Computed values

Compound & Functional & Remark & Reaction energy relative to isolated adsorbed species, without coadsorbate interactions [eV] \\
\hline
*AlClI → *AlCl + *I on NiAl(100) (Al-terminated) & optB88-vdW//rev-vdW-DF2 & this method puts whole depositions too far uphill & -0.64 \\